compound; method; remark; result
glassy SnO2–ZnO–WO3 (48 mol% SnO2, 34 mol% ZnO, 18 mol% WO3); r2SCAN+rVV10; a learned potential made the glass; "cv (harmonic, 500 K) 0.445 J/(g K); cv (harmonic, 600 K) 0.460 J/(g K)"
glassy La2O3–Y2O3 (61 mol% La2O3, 39 mol% Y2O3); r2SCAN+rVV10; a learned potential made the glass; "cv (harmonic, 100 K) 0.181 J/(g K); cv (harmonic, 150 K) 0.259 J/(g K); cv (harmonic, 200 K) 0.311 J/(g K); cv (harmonic, 250 K) 0.345 J/(g K); cv (harmonic, 300 K) 0.368 J/(g K); cv (harmonic, 400 K) 0.394 J/(g K)"
a-Ti56Ni32Fe12 (at.%); r²SCAN; a learned potential made the glass; "cv (harmonic, 500 K) 0.465 J/(g K); cv (harmonic, 600 K) 0.468 J/(g K)"
amorphous B59P23Al18 oxide; r2SCAN+rVV10; a learned potential made the glass; "cv (harmonic, 100 K) 0.301 J/(g K); cv (harmonic, 150 K) 0.452 J/(g K); cv (harmonic, 200 K) 0.588 J/(g K); cv (harmonic, 250 K) 0.707 J/(g K); cv (harmonic, 300 K) 0.810 J/(g K); cv (harmonic, 400 K) 0.974 J/(g K)"
amorphous Si70N13O9H8 at 2.172 g/cm³; r2SCAN+rVV10; a learned potential made the glass; "cv (harmonic, 100 K) 0.286 J/(g K); cv (harmonic, 150 K) 0.457 J/(g K); cv (harmonic, 200 K) 0.589 J/(g K); cv (harmonic, 250 K) 0.688 J/(g K); cv (harmonic, 300 K) 0.762 J/(g K); cv (harmonic, 400 K) 0.861 J/(g K)"
amorphous W58Co27Ta15; r²SCAN; a learned potential made the glass; "cv (harmonic, 100 K) 0.114 J/(g K); cv (harmonic, 150 K) 0.139 J/(g K); cv (harmonic, 200 K) 0.150 J/(g K); cv (harmonic, 250 K) 0.155 J/(g K); cv (harmonic, 300 K) 0.159 J/(g K); cv (harmonic, 400 K) 0.162 J/(g K)"
a-Mo67Si33 (at.%); r²SCAN; "a learned potential made the glass; some cells are partly ordered"; "cv (harmonic, 500 K) 0.325 J/(g K); cv (harmonic, 600 K) 0.329 J/(g K)"
amorphous Al2TiO5; r2SCAN+rVV10; a learned potential made the glass; "cv (harmonic, 100 K) 0.224 J/(g K); cv (harmonic, 150 K) 0.389 J/(g K); cv (harmonic, 200 K) 0.532 J/(g K); cv (harmonic, 250 K) 0.647 J/(g K); cv (harmonic, 300 K) 0.737 J/(g K); cv (harmonic, 400 K) 0.857 J/(g K)"
glassy In18Ge31Te10S41 (at.%); r2SCAN+rVV10; a learned potential made the glass; "cv (harmonic, 100 K) 0.231 J/(g K); cv (harmonic, 150 K) 0.285 J/(g K); cv (harmonic, 200 K) 0.312 J/(g K); cv (harmonic, 250 K) 0.328 J/(g K); cv (harmonic, 300 K) 0.337 J/(g K); cv (harmonic, 400 K) 0.347 J/(g K)"
glassy La2O3–TiO2–SiO2 (24.2 mol% La2O3, 46 mol% TiO2, 29.8 mol% SiO2); r2SCAN+rVV10; a learned potential made the glass; "cv (harmonic, 500 K) 0.566 J/(g K); cv (harmonic, 600 K) 0.589 J/(g K)"
amorphous Si84Sr16 oxynitride with 73% N; r2SCAN+rVV10; a learned potential made the glass; "cv (harmonic, 500 K) 0.812 J/(g K); cv (harmonic, 600 K) 0.865 J/(g K)"
glassy Si95C5 (mass density 2.349 g cm⁻³); r2SCAN+rVV10; a learned potential made the glass; "cv (harmonic, 500 K) 0.835 J/(g K); cv (harmonic, 600 K) 0.857 J/(g K)"
glassy C57H25Si18 (mass density 2.700 g cm⁻³); r2SCAN+rVV10; "a learned potential made the glass; the glass is under strong stress"; "cv (harmonic, 100 K) 0.157 J/(g K); cv (harmonic, 150 K) 0.315 J/(g K); cv (harmonic, 200 K) 0.478 J/(g K); cv (harmonic, 250 K) 0.637 J/(g K); cv (harmonic, 300 K) 0.785 J/(g K); cv (harmonic, 400 K) 1.04 J/(g K)"
a-Fe64Ni18B10P8 (at.%); r²SCAN; a learned potential made the glass; "cv (harmonic, 100 K) 0.242 J/(g K); cv (harmonic, 150 K) 0.337 J/(g K); cv (harmonic, 200 K) 0.391 J/(g K); cv (harmonic, 250 K) 0.423 J/(g K); cv (harmonic, 300 K) 0.443 J/(g K); cv (harmonic, 400 K) 0.466 J/(g K)"
amorphous H50Si32N18 at 1.859 g/cm³; r2SCAN+rVV10; a learned potential made the glass; "cv (harmonic, 500 K) 1.36 J/(g K); cv (harmonic, 600 K) 1.48 J/(g K)"
glassy Si0.52Al0.29Zr0.1B0.09O1.41N0.27; r2SCAN+rVV10; a learned potential made the glass; "cv (harmonic, 100 K) 0.229 J/(g K); cv (harmonic, 150 K) 0.374 J/(g K); cv (harmonic, 200 K) 0.499 J/(g K); cv (harmonic, 250 K) 0.604 J/(g K); cv (harmonic, 300 K) 0.690 J/(g K); cv (harmonic, 400 K) 0.817 J/(g K)"
amorphous Hf56La35Si9 oxide; r2SCAN+rVV10; a learned potential made the glass; "cv (harmonic, 100 K) 0.138 J/(g K); cv (harmonic, 150 K) 0.199 J/(g K); cv (harmonic, 200 K) 0.244 J/(g K); cv (harmonic, 250 K) 0.278 J/(g K); cv (harmonic, 300 K) 0.302 J/(g K); cv (harmonic, 400 K) 0.334 J/(g K)"
glassy As25Te49Se26 (at.%); r2SCAN+rVV10; a learned potential made the glass; "cv (harmonic, 100 K) 0.192 J/(g K); cv (harmonic, 150 K) 0.217 J/(g K); cv (harmonic, 200 K) 0.228 J/(g K); cv (harmonic, 250 K) 0.234 J/(g K); cv (harmonic, 300 K) 0.237 J/(g K); cv (harmonic, 400 K) 0.240 J/(g K)"
glassy Hf0.74Mg0.19Al0.07O0.74N0.69; r2SCAN+rVV10; a learned potential made the glass; "cv (harmonic, 100 K) 0.118 J/(g K); cv (harmonic, 150 K) 0.176 J/(g K); cv (harmonic, 200 K) 0.222 J/(g K); cv (harmonic, 250 K) 0.257 J/(g K); cv (harmonic, 300 K) 0.283 J/(g K); cv (harmonic, 400 K) 0.317 J/(g K)"
glassy Hf0.53Zr0.47O1.63N0.24; r2SCAN+rVV10; a learned potential made the glass; "cv (harmonic, 500 K) 0.384 J/(g K); cv (harmonic, 600 K) 0.397 J/(g K)"
glassy C47H7Si46 (mass density 2.672 g cm⁻³); r2SCAN+rVV10; a learned potential made the glass; "cv (harmonic, 500 K) 1.04 J/(g K); cv (harmonic, 600 K) 1.11 J/(g K)"
amorphous Zr43Ta37Hf13Si7 oxide; r2SCAN+rVV10; a learned potential made the glass; "cv (harmonic, 100 K) 0.145 J/(g K); cv (harmonic, 150 K) 0.219 J/(g K); cv (harmonic, 200 K) 0.276 J/(g K); cv (harmonic, 250 K) 0.319 J/(g K); cv (harmonic, 300 K) 0.352 J/(g K); cv (harmonic, 400 K) 0.394 J/(g K)"
glassy CaO–Al2O3–SiO2 (49.1 mol% CaO, 22.7 mol% Al2O3, 28.2 mol% SiO2); r2SCAN+rVV10; a learned potential made the glass; "cv (harmonic, 500 K) 0.926 J/(g K); cv (harmonic, 600 K) 0.969 J/(g K)"
a-Fe74Zr3Cu1Si13B9 (at.%); r²SCAN; a learned potential made the glass; "cv (harmonic, 100 K) 0.238 J/(g K); cv (harmonic, 150 K) 0.335 J/(g K); cv (harmonic, 200 K) 0.391 J/(g K); cv (harmonic, 250 K) 0.424 J/(g K); cv (harmonic, 300 K) 0.446 J/(g K); cv (harmonic, 400 K) 0.470 J/(g K)"
glassy HfO2–SrO–La2O3–BaO (53.3 mol% HfO2, 24.4 mol% SrO, 11.1 mol% La2O3, 11.1 mol% BaO); r2SCAN+rVV10; a learned potential made the glass; "cv (harmonic, 500 K) 0.344 J/(g K); cv (harmonic, 600 K) 0.353 J/(g K)"
amorphous Si76N24 at 2.488 g/cm³; r2SCAN+rVV10; a learned potential made the glass; "cv (harmonic, 100 K) 0.251 J/(g K); cv (harmonic, 150 K) 0.417 J/(g K); cv (harmonic, 200 K) 0.549 J/(g K); cv (harmonic, 250 K) 0.648 J/(g K); cv (harmonic, 300 K) 0.722 J/(g K); cv (harmonic, 400 K) 0.819 J/(g K)"
amorphous In87W13 oxide; r2SCAN+rVV10; a learned potential made the glass; "cv (harmonic, 500 K) 0.403 J/(g K); cv (harmonic, 600 K) 0.415 J/(g K)"
glassy In2O3–Al2O3–SnO2–Ga2O3 (32.5 mol% In2O3, 24.8 mol% Al2O3, 29.1 mol% SnO2, 13.7 mol% Ga2O3); r2SCAN+rVV10; a learned potential made the glass; "cv (harmonic, 100 K) 0.174 J/(g K); cv (harmonic, 150 K) 0.265 J/(g K); cv (harmonic, 200 K) 0.339 J/(g K); cv (harmonic, 250 K) 0.396 J/(g K); cv (harmonic, 300 K) 0.439 J/(g K); cv (harmonic, 400 K) 0.494 J/(g K)"
glassy Al2O3–Y2O3 (68 mol% Al2O3, 32 mol% Y2O3); r2SCAN+rVV10; a learned potential made the glass; "cv (harmonic, 500 K) 0.755 J/(g K); cv (harmonic, 600 K) 0.789 J/(g K)"
a-Co70Si13B12P5 (at.%); r²SCAN; a learned potential made the glass; "cv (harmonic, 100 K) 0.227 J/(g K); cv (harmonic, 150 K) 0.329 J/(g K); cv (harmonic, 200 K) 0.390 J/(g K); cv (harmonic, 250 K) 0.428 J/(g K); cv (harmonic, 300 K) 0.453 J/(g K); cv (harmonic, 400 K) 0.481 J/(g K)"
glassy Al2O3–Y2O3–ZrO2–La2O3 (54.9 mol% Al2O3, 13.3 mol% Y2O3, 23 mol% ZrO2, 8.8 mol% La2O3); r2SCAN+rVV10; a learned potential made the glass; "cv (harmonic, 500 K) 0.680 J/(g K); cv (harmonic, 600 K) 0.710 J/(g K)"
glassy HfO2–Ta2O5–BaO (72.2 mol% HfO2, 18.3 mol% Ta2O5, 9.5 mol% BaO); r2SCAN+rVV10; a learned potential made the glass; "cv (harmonic, 100 K) 0.121 J/(g K); cv (harmonic, 150 K) 0.176 J/(g K); cv (harmonic, 200 K) 0.219 J/(g K); cv (harmonic, 250 K) 0.252 J/(g K); cv (harmonic, 300 K) 0.276 J/(g K); cv (harmonic, 400 K) 0.308 J/(g K)"